monoclinic ZrNbSe3Te (Pm) by rVV10 → bulk modulus 38 GPa